IrO4Ti (Cmmm, No. 65), neutral O-site vacancy (next to 2 Ir and 1 Ti), 24-atom host supercell by r2SCAN meta-GGA => electronic DOS in a window of about ±0.4 eV centered on the Fermi energy 0.410 states/eV per atom
rock-salt LaSe (Fm-3m), (110) surface, 12.8 Å film by r2SCAN+D3(BJ) => electronic DOS in a window of about ±0.2 eV centered on the Fermi energy 0.588 states/eV per atom